Calculated properties

compound  system  method  remark  result
low-quartz SiO2 (0001) surface covered with geminal silanols at 9.7 OH groups per nm²  etch step (*O)2SiF2 + HCl(g) + NH3(g) → (*O)SiClF2 + *OH + NH3(g) (HCl breaking the Si-O back bond, with NH3 as the proton's relay), 1.44 nm² cell  r²SCAN+rVV10  -  zero-point energy correction to the reaction energy from separated reactants to separated products 0.13 eV
Si(110) with a monolayer of H (one on each outermost Si atom)  etch step (*Si)SiH3 → *SiH + SiH2(g) (SiH2 leaving; once the site has reacted with 2 H2), 1.25 nm² cell  r²SCAN+rVV10  may include the relief of strain in an etched pit  zero-point correction to the reaction energy to the separated products -0.19 eV